Computed values

When tetragonal Cu<sub>3</sub>PdAuPt [No. 139] is calculated with DFT (LDA) (remark: doubtful: it includes the strain energy of another functional's geometry), the excess enthalpy over a mechanical mixture of P4/mmm Pt<sub>2</sub>PdCu<sub>3</sub> and P4/mmm Au<sub>2</sub>PdCu<sub>3</sub> is -5.527 meV/atom.